indium gallium zinc oxide (space group P2/m), vacancy–magnesium complex (VZn–MgZn), Ga and Zn ordered in rows, charge -1, spin 1/2, about C1 symmetry, nucleus: Zn with 4 O at 1.97 to 1.99 Å, 1.99 Å from the atom with the most spin | DD-PBE0 on HSE06 geometries (remark: this charge is never the stable one; the isotropic part lacks core polarization) | isotropic part of the zinc-67 hyperfine coupling: -15.5 MHz | b(⁶⁷Zn) (hyperfine convention A∥ = a + 2b): -1.16 MHz